DFT results

Within RPBE, diffusion of the pair of substitutional Cl and a vacancy on N sites along the (11-21) twin boundary in WC-type TaN (remark: not checked against measurements; not relaxed in its magnetic state) is found to have a defect formation energy at the boundary minus that of the same defect in bulk TaN of -3.93 eV.